Simulation summary

Calculations on ZrNi₆Zn₅ (P2/m) with r2SCAN meta-GGA yield a cell volume per atom of 12.4 Å^3/atom. Calculations on Ni5Pt4Au (P4/mmm) with r2SCAN meta-GGA yield an average imaginary part of the interband relative permittivity (800–2500 nm) of 46.